Computed values

Calculations on the gold thallium titanium sulfide Au3TlTiS4 [P-43m] with HSE yield a calculated electronic band gap of 1.70 eV. Calculations on the barium silver antimonide Ba2AgSb [R3m] with r²SCAN yield a calculated electronic band gap of 0.75 eV. With GGA-PBEsol, we obtain for HfMoCN [Pmn2_1] a calculated electronic band gap of 0.00 eV. Calculations on the magnesium zinc telluride MgZnTe2 [Pmc2_1] ((100)-plane biaxial strain: -1.2%) with r²SCANh yield a calculated electronic band gap of 2.67 eV.